First-principles data

| formula | symmetry | system | theory | result | experiment |
|---|---|---|---|---|---|
| CoNi$_{2}$Ga$_{7}$ | #139 | (211) surface plane, non-spin-polarized | r²SCAN | work function 4.36 eV | - |
| Na3SrFe2(PO4)3 | C2/c | - | r2SCAN+U | lowest optical vibration 70 cm⁻¹ | - |
| Sc3Ti4N8 | R-3m | - | r²SCAN | density 4.53 g/cm³; energy above competing phases 52 meV/atom; cohesive energy 6.49 eV/atom; states at Fermi level 0.13 per eV per atom | - |
| wurtzite GaSb | P63mc | - | r2SCAN+rVV10 | volume 28.4 Å³/atom | - |
| GdLuO3 | Ibca | - | HSE06 | calculated band gap 5.10 eV | - |
| InS | P-3m1 | - | r2SCAN+rVV10 | shear modulus 17 GPa; Young's modulus 43 GPa | - |
| NbNS | #166 | - | HSE06 | calculated band gap 1.03 eV | - |
| α-molybdenum disilicide | - | - | r²SCAN | resistivity at 300 K of a square wire 8 nm wide in r2SCAN, with any correction for spin-orbit coupling 26.6 μΩ cm; Drude lifetime of the electrons at 300 K in r2SCAN, with any correction for spin-orbit coupling 63.0 fs; phonon-limited resistivity at 77 K by Ziman's formula in r2SCAN, with any correction for spin-orbit coupling 1.03 μΩ cm; plasma energy in r2SCAN, with any correction for spin-orbit coupling 2.31 eV; rise of the phonon-limited resistivity with temperature at 300 K in r2SCAN, with any correction for spin-orbit coupling 0.433 % per K; ratio of the highest to the lowest resistivity by direction 1.44 | - |
| ScTi4C5 | I4/m | - | r²SCAN | density 4.65 g/cm³; energy above competing phases 72 meV/atom; cohesive energy 6.92 eV/atom; states at Fermi level 0.24 per eV per atom | - |
| KTlGa$_{2}$Te$_{3}$ | #12 | - | r2SCAN+rVV10 | formation energy -0.61 eV/atom | - |
| Mn$_{2}$FeC | #14 | (10$\bar{2}$) surface plane | r²SCAN | surface energy 1.93 J/m2 | - |
| Rb$_{5}$SnP$_{3}$ | #62 | - | r2SCANh | calculated band gap 1.41 eV | - |
| Mn2Al | I4/mmm | - | r²SCAN | density 5.61 g/cm³; energy above competing phases 38 meV/atom; cohesive energy 3.54 eV/atom; states at Fermi level 0.77 per eV per atom | - |
| Al2S3 | Pnma | - | r²SCAN | formation energy -1.25 eV/atom | Al2S3 (P61): formation enthalpy -724 kJ/mol (single crystal, 298 K) |
| TaNb$_{6}$Cd$_{7}$ | #38 | - | r²SCAN | density 9.09 g/cm³; energy above competing phases 44 meV/atom; cohesive energy 3.82 eV/atom; states at Fermi level 0.84 per eV per atom | - |
| marcasite FeS2 | Pnnm | temperature: 600, doping: 21 | a constant relaxation time in r2SCAN with spin-orbit coupling | Seebeck coefficient with 10²¹ electrons per cm³ at 600 K from the bands alone -243 μV/K; Seebeck coefficient with 10²¹ holes per cm³ at 600 K from the bands alone 216 μV/K | - |
| As$_{2}$TeO$_{8}$ | #12 | - | HSE06 | calculated least direct gap 2.71 eV | - |
| CuZnSe2 | R3m | - | PBEsol | bulk modulus 72 GPa | - |
| ZnB2Se4 | I-4, no. 82 | - | r²SCAN | shear modulus 45 GPa; Young's modulus 112 GPa | - |
| Sc$_{4}$MgB$_{4}$ON$_{2}$ | #160 | - | phonons alone in r2SCAN, at 300 K | mean free path of electrons at 300 K in r2SCAN, with any correction for spin-orbit coupling 5.4 nm; phonon-limited resistivity at 300 K in r2SCAN, with any correction for spin-orbit coupling 57.64 μΩ cm | - |
| Cs$_{3}$Cu$_{5}$O$_{4}$ | #12 | - | r2SCAN+U | calculated least direct gap 2.27 eV; calculated band gap with spin-orbit coupling 2.08 eV | - |
| V$_{2}$Mo$_{6}$MnFe | #160 | (10$\bar{1}$7) surface plane | r²SCAN | surface energy 2.87 J/m2 | - |
| HfSe$_{2}$S | #11 | - | r2SCAN+rVV10 | density 6.86 g/cm³; energy above competing phases -6 meV/atom; cohesive energy 5.06 eV/atom | - |
| rocksalt calcium oxide | - | wavelength: 193, thickness: 2000, diameter: 50, bias: 3, gap: HSE06, bands: semilocal | a photodiode's simulation (drift-diffusion, with HSE06's gap and AMSET on r2SCAN's bands) | photodiode bandwidth 4.67 GHz; quantum efficiency at 193 nm 100 %; bandwidth-efficiency product 4.67 GHz; saturation current density 460.3 A/cm² | - |
| copper niobate (CuNb$_{2}$O$_{6}$) | #23 | - | r2SCAN+U | shear modulus 82.4 GPa; Young's modulus 213 GPa | - |
| boron oxide (B$_{2}$O$_{3}$) | #60 | - | HSEsol | formation energy -2.56 eV/atom | B2O3 (phase not stated): formation enthalpy -1270 kJ/mol (from combustion enthalpy of the element) |
| Al$_{2}$GeO$_{5}$ | #15 | temperature: 300 | r²SCAN | lattice thermal conductivity in its best direction at 300 K by the Boltzmann equation in r2SCAN 17.01 W/(m K); mean lattice thermal conductivity with one isotope of each element at 300 K by the Boltzmann equation in r2SCAN 15.76 W/(m K); share of the heat-carrying phonons' scattering that is by four-phonon collisions at 300 K by the Boltzmann equation in r2SCAN 2.8 %; free path beyond which half of the heat is carried at 300 K by the Boltzmann equation in r2SCAN 50.4 nm; lattice thermal conductivity along a at 300 K by the Boltzmann equation in r2SCAN 15.42 W/(m K); lattice thermal conductivity along b at 300 K by the Boltzmann equation in r2SCAN 14.64 W/(m K) | - |
| Ti$_{3}$Mo$_{5}$Rh$_{2}$ | #123 | spin-orbit: if heavy | phonons alone in r2SCAN, at 300 K | phonon-limited resistivity at 300 K in r2SCAN, with any correction for spin-orbit coupling 42.68 μΩ cm; mean free path of electrons at 300 K in r2SCAN, with any correction for spin-orbit coupling 3.7 nm | - |
| Ca$_{2}$Pt$_{3}$O$_{8}$ | #166 | temperature: 300 | Boltzmann equation in r2SCAN | mean lattice thermal conductivity at 300 K by the Boltzmann equation in r2SCAN 26.97 W/(m K); lattice thermal conductivity in its worst direction at 300 K by the Boltzmann equation in r2SCAN 16.06 W/(m K); ratio of the best direction's lattice thermal conductivity to the worst's at 300 K by the Boltzmann equation in r2SCAN 2.02; mean width of the phonons, as a share of their frequency, at 300 K by the Boltzmann equation in r2SCAN 0.60 %; share of the lattice thermal conductivity that is tunnelling between modes at 300 K by the Boltzmann equation in r2SCAN 1.00 % | - |
| MgAl3GeN5 | P21 | (10-3) surface | r²SCAN | surface energy 2.13 J/m2 | - |
| Ga$_{3}$GeSbAs$_{2}$ | #44 | (010) surface plane | r2SCAN+rVV10 | surface energy 0.81 J/m2 | - |
| Lu$_{2}$IBr$_{5}$ | #22 | - | HSE06 | calculated least direct gap 4.67 eV | - |